First-principles data

Co2Ni5In (I4/mmm, No. 139) by DFT-r2SCAN => formation energy 0.0 eV/atom
La4CuAl3O12 (C2/c, No. 15) by DFT-r2SCAN => largest atomic moment 0.94 μB, magnetisation 0.00 T, lead of parallel spins over the best other order -133 meV per magnetic atom